First-principles data

crystal, system, functional, remark, result
(111)-oriented silicon in which every top surface atom carries one H atom, "etch step (*Si)3Si(OH) + H2O(g) → (*Si)2Si(OH)2 + *SiH (H2O breaking the Si-Si back bond), simulation cell of 1.15 nm²", HSE06-D3(BJ)//r2SCAN+rVV10 with a ωB97M-V cluster correction, r2SCAN+rVV10 missed its lab check on barriers, "intrinsic activation barrier (referenced to the adsorbed reactants) 2.05 eV; transition state energy E_TS referenced to the free reactants 1.64 eV; E_a,rev 1.88 eV"
"dehydrated surface of amorphous SiO₂ bearing strained, exposed Si centers and 1.4 free OH groups per square nanometer", "reaction SiMe3(NMe2) → SiMe3* + NMe2* (opening one of the surface's Si-O bonds; SiMe3(NMe2) = (dimethylamino)trimethylsilane), A = 1.45 nm² per cell", rev-vdW-DF2//r2SCAN+rVV10, r2SCAN+rVV10 missed its lab check on barriers; a lower path may exist; an unconfirmed saddle; one patch of a glass that a learned potential made; the slab has a lower form, ΔE‡ (from the adsorbed state) 0.95 eV; ΔE_TS (vs. separated reactants) -0.76 eV